crystal, system, method, remark, spin-up minus spin-down electron count in the atom's Voronoi cell [electrons]
Si (elemental silicon), "cobalt substitutional, charge 0, spin 1/2, about C3v symmetry, nucleus: Co with 4 Si at 2.31 to 2.33 Å, part of the defect and with the most spin", r²SCAN on HSE06 geometries, not fully relaxed; may be spin-contaminated, 1.119
3C-carborundum, "silicon-site vacancy, 3C polytype, charge -1, spin 3/2, about Td symmetry, nucleus: Si with 4 C at 1.88 to 1.89 Å, 3.58 Å from the atom with the most spin, mean of 6 alike", DFT-HSE06, -, 0.000